Task: estimate the r2SCAN result for S migration along the Σ5 (310)[001] symmetric tilt grain boundary in fcc Ir (remark: this method missed its lab check).
Answer: substitutional S energy relative to the most stable S site there 0.56 eV and S interstitial(cy) energy relative to the S ground-state configuration there 0.00 eV

Task: estimate the RPBE result for S GB diffusion, Σ5 (001) twist boundary in fcc Cu (remark: the same calculation in r2SCAN missed its lab check).
Answer: substitutional S energy relative to the most stable S site there 0.00 eV, relative energy of the substitutional S–vacancy pair on Cu sites, referenced to the most stable S state there 0.15 eV and S interstitial(cy) energy relative to the S ground-state configuration there 0.18 eV